We ran hybrid DFT (HSE06) on orthorhombic ordered Cd0.5Zn0.5Te in Pmc2_1 and found that its mean atomic volume is 32.1 Å3/atom. We ran DFT (r2SCAN) on K2ZrWO6 in Fm-3m and found that its mean atomic volume is 13.2 Å3/atom.